First-principles data

When the band of the O-H stretch of OH bonded to Hf (the 3rd highest in wavenumber of 3 such; one mode per cell) at the reacting site before the step Hf-O-H* + SiH(NMe2)3 → Hf-O-SiH(NMe2)2* + HNMe2 (earlier: HfCl4 binds at O-H and loses Cl as HCl, then H2O replaces the grafted group's Cl with OH, releasing HCl (three times)) on SiO2(101) (α-cristobalite, 4.9 single silanols/nm²) (slab model with a cell area of 1.6 nm²) is calculated with r2SCAN+rVV10 (remark: not checked against measurements), the IR band intensity per simulation cell (electric field along the surface normal) is 19 km/mol.